formula & space group & theory & remark & result \\
\hline
InGa$_{2}$Y$_{3}$N$_{6}$ & C2/m & GGA-PBEsol & without LO-TO splitting & highest Γ-point phonon frequency 656 cm-1 \\
ZrVC & P21/m & HSE06 hybrid DFT & - & calculated band gap E$_{g}$ 0.00 eV \\